First-principles data

compound	symmetry	system	method	remark	work function [eV]	experimental value
MoW	Amm2, no. 38	(010)-oriented surface, 8.9 Å thick film	AM05	-	4.44	-
AlAu$_2$Ti	Fm$\bar{3}$m, no. 225	(110)-oriented surface, 9.0 Å thick film	r²SCAN	-	4.64	-
BaYCo4P4	P4/mmm	(101) surface, 3.5 Å film	TASK	doubtful	4.02	-
BiInSn$_3$	P2$_1$/m, no. 11	(100)-oriented surface, 7.7 Å thick film	r²SCAN	-	3.83	-
C$_2$GaSnZr$_4$	P$\bar{6}$m2, no. 187	(11$\bar{2}$0)-oriented surface, 5.0 Å thick film	HSE12s	-	3.32	-
CuHfTi	P4/nmm, no. 129	(110)-oriented surface, 6.5 Å thick film	HSE	-	3.99	-
CsRhSe$_2$	P$\bar{3}$m1, no. 164	(11$\bar{2}$0)-oriented surface, 5.8 Å thick film	rev-vdW-DF2	-	3.26	-
body-centered cubic Ta	-	(311)-oriented surface, 3.5 Å thick film	LDA	-	4.26	Ta (bcc, Im-3m): work function = 4.25 eV (thermal work function)
MgYHgTl	F-43m	(110) surface, 12.7 Å film	HISS+SOC	-	4.02	-
MoTa$_3$W$_2$	P4/mmm, no. 123	(110)-oriented surface, 6.8 Å thick film	vdW-DF-cx	-	4.54	-
MgNi$_3$	P6$_3$/mmc, no. 194	(10$\bar{1}$0)-oriented surface, 8.9 Å thick film	PBEsol+SOC	-	3.97	-
Pd2Ni	-	(001) film, about 12 Å thick ({110} on the underlying cubic axes), with Cu for the outermost Pd	GGA-PBEsol	-	4.62	-
CuMgScZn	F$\bar{4}$3m, no. 216	(110)-oriented surface, 4.5 Å thick film	HSE	-	3.84	-
IrLa$_2$	P$\bar{3}$m1, no. 164	(10$\bar{1}$0)-oriented surface, 7.3 Å thick film	r²SCAN	-	2.53	-
Ge$_4$Ti$_3$Zr$_2$	P2$_1$/c, no. 14	(010)-oriented surface, 3.4 Å thick film	HSE	-	3.39	-
CmAs	-	(001) slab, t ≈ 12 Å, Er replacing the outermost Cm atoms	GGA-PBEsol	-	4.25	-
BaLaTe$_2$	R$\bar{3}$m, no. 166	(11$\bar{2}$0)-oriented surface, 4.6 Å thick film	rMS-RPBEl	-	2.20	-
Zr2Ti3Si4	P21/c	(010) surface, 6.8 Å film	HSE	-	3.15	-
CrZn4	I4/m	(110) surface, 4.2 Å film	GGA-PBEsol	-	4.09	-
AlAu$_2$Pd$_3$	Cmmm, no. 65	(010)-oriented surface, 18.6 Å thick film	GGA-PBEsol	-	5.03	-
Au$_2$RhSc	I$\bar{4}$m2, no. 119	(100)-oriented surface, 6.1 Å thick film	GGA-PBEsol	-	4.26	-
AuBi	P63/mmc	(10-10) surface, 11.9 Å film	r²SCAN	-	3.97	-
IrNiO$_4$	-	(010) slab, ~12 Å thick ({110} of the parent tetragonal lattice), outermost O replaced by N	r²SCAN	doubtful	5.73	-
Ir$_3$Pt	R$\bar{3}$m, no. 166	(11$\bar{2}$0)-oriented surface, 4.1 Å thick film	r²SCAN+rVV10	-	4.97	-